Cs₂NaTiCl₆(110) (Fm3̄m), 7.3 Å thick film
functional: PBEsol
γ_surf: 0.21 J m⁻²

ScPd₄Au₃ (I4/mmm)
functional: HSE06
DOS near E_F (about ±0.2 eV): 0.235 states/eV per atom